Simulation summary

According to DLPNO-CCSD(T)/CBS//B3LYP-D4 plus ωB97M-V/SMD solvation with no outer waters, the substitution step from [As(OH)3] + H4SiO4 to [As(H3SiO4)(OH)2] + H2O in water (ligand, in any protonation state: silicate) (remark: not checked against measurements, and ωB97M-V/SMD's mean absolute error on binding constants is 8.1 log units) has a logarithm of the equilibrium constant (log_10 K) at 25 °C of -0.9.
According to ωB97M-V/SMD//B3LYP-D4 with 12 explicit outer waters, the reaction [HfF2(OH)4]²⁻ + HF ⇌ [HfF3(OH)3]²⁻ + H2O in aqueous solution (remark: not checked against measurements, and ωB97M-V/SMD's mean absolute error on binding constants is 1.8 log units) has a logarithm of the equilibrium constant (log_10 K) at 25 °C of 8.8 and a standard reaction free energy ΔG° at 25 °C of -50.0 kJ mol⁻¹.
At the ωB97M-V/SMD//B3LYP-D4 with no outer waters level, the reaction [Zr(OH)4(H2O)2] + H2O2 ⇌ [Zr(O2)(OH)2(H2O)2] + 2 H2O in aqueous solution (ligand, in any protonation state: peroxide) (remark: not checked against measurements, and ωB97M-V/SMD's mean absolute error on binding constants is 8.1 log units) shows a logarithm of the equilibrium constant (log_10 K) at 25 °C of 1.7 and a standard reaction free energy ΔG° at 25 °C of -9.5 kJ mol⁻¹.
At the r2SCAN-D4/SMD//B3LYP-D4 with no outer waters level, the substitution step from [Zr(OH)4(H2O)2] + HNO2 to [Zr(NO2)(OH)3(H2O)2] + H2O in water (ligand, in any protonation state: nitrite) (remark: not checked against measurements, and ωB97M-V/SMD's mean absolute error on binding constants is 8.1 log units) shows a logarithm of the equilibrium constant (log_10 K) at 25 °C of 4.5.
At the ωB97M-V/SMD//B3LYP-D4 with 12 explicit outer waters level, the aqueous equilibrium [NbO(OH)4(H2O)]⁻ + C2H5NO2 ⇌ [NbO(C2H4NO2)(OH)3]⁻ + 2 H2O (ligand, in any protonation state: glycinate) (remark: not checked against measurements, and ωB97M-V/SMD's mean absolute error on binding constants is 1.8 log units) shows a logarithm of the equilibrium constant (log_10 K) at 25 °C of 2.6 and a standard reaction free energy ΔG° at 25 °C of -14.7 kJ mol⁻¹.
At the ωB97M-V/SMD//B3LYP-D4 with 12 explicit outer waters plus a DLPNO-CCSD(T) correction found without them level, the reaction [WO2(OH)2(H2O)2] + C2H4O3 ⇌ [WO(C2H2O3)(OH)2(H2O)] + 2 H2O in aqueous solution (ligand, in any protonation state: glycolate) (remark: not checked against measurements, and ωB97M-V/SMD's mean absolute error on binding constants is 1.8 log units) shows a logarithm of the equilibrium constant (log_10 K) at 25 °C of 3.9.
According to r2SCAN-D4/SMD//B3LYP-D4 with no outer waters, the reaction [SbF(OH)5]⁻ + HF ⇌ [SbF2(OH)4]⁻ + H2O in aqueous solution (remark: not checked against measurements, and ωB97M-V/SMD's mean absolute error on binding constants is 8.1 log units) has a logarithm of the equilibrium constant (log_10 K) at 25 °C of 8.1.
At the r2SCAN-D4/SMD//B3LYP-D4 with 12 explicit outer waters level, the reaction [Ti(OH)4(H2O)2] + C2F3O2⁻ + H⁺ ⇌ [TiO(C2F3O2)(OH)(H2O)3] + H2O in aqueous solution (ligand, in any protonation state: trifluoroacetate) (remark: not checked against measurements, and ωB97M-V/SMD's mean absolute error on binding constants is 1.8 log units) shows a logarithm of the equilibrium constant (log_10 K) at 25 °C of 5.1.
According to PBE0-D3(BJ)/SMD//B3LYP-D4 with no outer waters, the aqueous equilibrium [WO2F3(H2O)]⁻ + HF ⇌ [WOF4(OH)]⁻ + H2O (remark: not checked against measurements, and ωB97M-V/SMD's mean absolute error on binding constants is 8.1 log units) has a logarithm of the equilibrium constant (log_10 K) at 25 °C of 2.9.
According to PBE0-D3(BJ)/SMD//B3LYP-D4 with no outer waters, the substitution step from [Hf(OH)4(H2O)2] + C2H5NO2 to [Hf(C2H4NO2)(OH)3(H2O)2] + H2O in water (ligand, in any protonation state: acetohydroxamate) (remark: not checked against measurements, and ωB97M-V/SMD's mean absolute error on binding constants is 8.1 log units) has a logarithm of the equilibrium constant (log_10 K) at 25 °C of 5.2.
At the ωB97M-V/SMD//B3LYP-D4 with 12 explicit outer waters level, the aqueous equilibrium [Sb(OH)4]⁻ + C4H6O6 ⇌ [Sb(C4H3O6)(OH)(H2O)]⁻ + 2 H2O (ligand, in any protonation state: L-tartrate) (remark: not checked against measurements, and ωB97M-V/SMD's mean absolute error on binding constants is 1.8 log units) shows a logarithm of the equilibrium constant (log_10 K) at 25 °C of 15.3 and a standard reaction free energy ΔG° at 25 °C of -87.1 kJ mol⁻¹.
According to ωB97M-V/SMD//B3LYP-D4 with no outer waters, the aqueous equilibrium [MoO3(OH)]⁻ + C6H6O2 ⇌ [MoO2(C6H4O2)(OH)(H2O)]⁻ (ligand, in any protonation state: catecholate) (remark: not checked against measurements, and ωB97M-V/SMD's mean absolute error on binding constants is 8.1 log units) has a logarithm of the equilibrium constant (log_10 K) at 25 °C of -0.4 and a standard reaction free energy ΔG° at 25 °C of 2.3 kJ mol⁻¹.
At the ωB97M-V/SMD//B3LYP-D4 with no outer waters level, the reaction [TaO(OH)3(H2O)2] + C2H6O2 ⇌ [Ta(C2H4O2)(OH)3(H2O)] + 2 H2O in aqueous solution (ligand, in any protonation state: ethylene glycol) (remark: not checked against measurements, and ωB97M-V/SMD's mean absolute error on binding constants is 8.1 log units) shows a logarithm of the equilibrium constant (log_10 K) at 25 °C of 4.9 and a standard reaction free energy ΔG° at 25 °C of -27.9 kJ mol⁻¹.
According to PBE0-D3(BJ)/SMD//B3LYP-D4 with no outer waters, the reaction of [TiO(H2O)5]²⁺ with C2H4O2 in water to give [TiO(C2H4O2)(H2O)4]²⁺ and H2O (ligand, in any protonation state: acetate) (remark: not checked against measurements, and ωB97M-V/SMD's mean absolute error on binding constants is 8.1 log units) has a logarithm of the equilibrium constant (log_10 K) at 25 °C of -2.7.
At the ωB97M-V/C-PCM//B3LYP-D4 with no outer waters level, the reaction [AsO2(OH)2]⁻ + H4SiO4 ⇌ [AsO2(H3SiO4)(OH)]⁻ + H2O in aqueous solution (ligand, in any protonation state: silicate) (remark: not checked against measurements, and ωB97M-V/SMD's mean absolute error on binding constants is 8.1 log units) shows a logarithm of the equilibrium constant (log_10 K) at 25 °C of 0.8.
At the PBE0-D3(BJ)/SMD//B3LYP-D4 with no outer waters level, the substitution step from [MoO2(OH)2(H2O)] + C4H6O6 to [MoO2(C4H5O6)(OH)(H2O)] + H2O in water (ligand, in any protonation state: L-tartrate) (remark: not checked against measurements, and ωB97M-V/SMD's mean absolute error on binding constants is 8.1 log units) shows a logarithm of the equilibrium constant (log_10 K) at 25 °C of 1.6.
At the ωB97M-V/SMD//B3LYP-D4 with 12 explicit outer waters level, the substitution step from [NbO(OH)3(H2O)2] + H4SiO4 to [NbO(H3SiO4)(OH)2(H2O)2] + H2O in water (ligand, in any protonation state: silicate) (remark: not checked against measurements, and ωB97M-V/SMD's mean absolute error on binding constants is 1.8 log units) shows a logarithm of the equilibrium constant (log_10 K) at 25 °C of 2.7 and a standard reaction free energy ΔG° at 25 °C of -15.6 kJ mol⁻¹.
At the ωB97M-V/SMD//B3LYP-D4 with 12 explicit outer waters plus a DLPNO-CCSD(T) correction found without them level, the substitution step from [Si(OH)4] + C2H5NO2 to [Si(C2H4NO2)(OH)3] + H2O in water (ligand, in any protonation state: glycinate) (remark: not checked against measurements, and ωB97M-V/SMD's mean absolute error on binding constants is 1.8 log units) shows a logarithm of the equilibrium constant (log_10 K) at 25 °C of -7.5.
At the PBE0-D3(BJ)/SMD//B3LYP-D4 with 12 explicit outer waters level, the reaction [MoO2F3(OH)]²⁻ + HF ⇌ [MoO2F4]²⁻ + H2O in aqueous solution (remark: not checked against measurements, and ωB97M-V/SMD's mean absolute error on binding constants is 1.8 log units) shows a logarithm of the equilibrium constant (log_10 K) at 25 °C of 2.5.
At the ωB97M-V/SMD//B3LYP-D4 with no outer waters level, the aqueous equilibrium [GeF3(OH)2]⁻ + HF ⇌ [GeF4(OH)(H2O)]⁻ (remark: not checked against measurements, and ωB97M-V/SMD's mean absolute error on binding constants is 8.1 log units) shows a logarithm of the equilibrium constant (log_10 K) at 25 °C of 3.9 and a standard reaction free energy ΔG° at 25 °C of -22.1 kJ mol⁻¹.
At the ωB97M-V/C-PCM//B3LYP-D4 with no outer waters level, the reaction [MoO3(OH)]⁻ + C6H8O7 ⇌ [MoO2(C6H6O7)(OH)]⁻ + H2O in aqueous solution (ligand, in any protonation state: citrate) (remark: not checked against measurements, and ωB97M-V/SMD's mean absolute error on binding constants is 8.1 log units) shows a logarithm of the equilibrium constant (log_10 K) at 25 °C of 9.1.
At the r2SCAN-D4/SMD//B3LYP-D4 with no outer waters level, the reaction [Si(C2O4)(OH)3]⁻ + C2H2O4 ⇌ [Si(C2O4)2(OH)(H2O)]⁻ + H2O in aqueous solution (ligand, in any protonation state: oxalate) (remark: not checked against measurements, and ωB97M-V/SMD's mean absolute error on binding constants is 8.1 log units) shows a logarithm of the equilibrium constant (log_10 K) at 25 °C of 3.2.
At the ωB97M-V/SMD//B3LYP-D4 with 12 explicit outer waters level, the aqueous equilibrium [VO2F2]⁻ + HF + H2O ⇌ [VOF3(OH)(H2O)]⁻ (remark: not checked against measurements, and ωB97M-V/SMD's mean absolute error on binding constants is 1.8 log units) shows a logarithm of the equilibrium constant (log_10 K) at 25 °C of 0.7 and a standard reaction free energy ΔG° at 25 °C of -3.8 kJ mol⁻¹.
At the DLPNO-CCSD(T)/CBS//B3LYP-D4 plus ωB97M-V/SMD solvation with no outer waters level, the aqueous equilibrium [Hf(OH)4(H2O)2] + C2H4O3 ⇌ [Hf(C2H2O3)(OH)2(H2O)3] + H2O (ligand, in any protonation state: glycolate) (remark: not checked against measurements, and ωB97M-V/SMD's mean absolute error on binding constants is 8.1 log units) shows a logarithm of the equilibrium constant (log_10 K) at 25 °C of 5.5.